{"formula": "ZnGa2Te3Se", "sg": "P1, triclinic", "xc": "r²SCAN+rVV10 and r²SCAN", "strongest infrared line [cm-1]": 190, "strongest infrared line's intensity [km/mol]": 209, "total infrared intensity [km/mol]": 1171, "highest polar longitudinal frequency [cm-1]": 246}